the reaction Ir(C2H4)2(Cp)* → Ir(C2H4)2* + (Cp)* on Ir(211) by rev-vdW-DF2 (remark: the saddle has no imaginary mode on a rigid slab; it probably has a faster way to split) -> Ir–C distance in the transition state, breaking bond 2.44 Å, q_Bader(ads) at the TS -0.32 e, zero-point energy correction to the forward activation energy -0.02 eV